## MnBiS₃ (manganese bismuth sulfide) (space group No. 12)
r2SCAN results
highest spin moment of any atom: 2.954 μ_B

## Mn₂Lu₂Ge₃Si (space group No. 71)
PBE results
highest spin moment of any atom: 2.220 μ_B